Calculations on Be4CdTe5 in I-4m2, #119 with DFT-PBEsol yield an effective mass of electrons of 0.37 m0.
Calculations on Ba3B2Hf3O12 in P-62m with TASK yield an effective mass of electrons of 1.47 m0.
Calculations on Cs2KIrH6 in Fm-3m with DFT-PBEsol yield an effective mass of electrons of 0.83 m0.
Calculations on PbB2Se3S in C2, #5 with TASK (remark: doubtful) yield an effective mass of electrons of 0.77 m0.